| formula | space group | functional | remark | transverse wave speed c_T in a polycrystalline solid [km/s] | Debye temperature derived from elastic moduli [K] |
|---|---|---|---|---|---|
| trigonal Cd12S9Te2Se | P31m, trigonal | PET-OMat-S (machine-learned potential) | - | 1.811 | 199.6 |
| MgZnCl4 | Pc | SevenNet-l3i5 (machine-learned potential) | - | 1.347 | 140.1 |
| monoclinic Pd3PtGeSi3 | Pm, monoclinic | PET-MAD-S 1.6 (machine-learned potential) | - | 2.669 | 358.6 |
| tetragonal Si2Ge5C | P-42m, tetragonal | PET-OMat-S (machine-learned potential) | - | 3.425 | 418.6 |
| trigonal Pt9GaSn2 | P-3m1, trigonal | PET-OMat-S (machine-learned potential) | - | 1.785 | 236.5 |
| HfSn3Si2Ge2O16 | Pmm2 | MACE-MPA-0 (machine-learned potential) | - | 4.192 | 631.2 |
| monoclinic BaSr2Co3O6 | C2, monoclinic | PET-OMat-S (machine-learned potential) | - | 2.389 | 315.4 |
| orthorhombic CaGaSi3 | Fmm2, orthorhombic | MACE-MPA-0 (machine-learned potential) | doubtful: it relaxed to a cell whose proportions differ from the given one's by over 8% | 1.911 | 239.9 |
| triclinic Cs3P2Br4Cl5 | P1, triclinic | SevenNet-0 (machine-learned potential) | - | 0.884 | 88.45 |
| orthorhombic SnPb5S4Se2 | Cmmm, orthorhombic | DFT-PBEsol | - | 2.010 | 224.3 |
| monoclinic RbKLa2Te4 | C2/m, monoclinic | DFT-PBE | - | 1.730 | 166.3 |
| monoclinic Ir4Pt2NiPdSi8 | Cm, monoclinic | PET-OMat-S (machine-learned potential) | - | 2.716 | 370.7 |
| monoclinic InAl3As3Sb | Cm, monoclinic | MACE-MPA-0 (machine-learned potential) | - | 2.536 | 284.1 |
| orthorhombic SrEuSi2Ge2 | Imm2, orthorhombic | PET-OMat-S (machine-learned potential) | - | 2.032 | 236.5 |
| tetragonal Ta2N2SeS | P4mm, tetragonal | DFT-PBEsol | - | 2.434 | 346.1 |
| cubic ordered Si0.375Ge0.625 | P-43m, cubic | PET-MAD-S 1.6 (machine-learned potential) | - | 3.245 | 384.3 |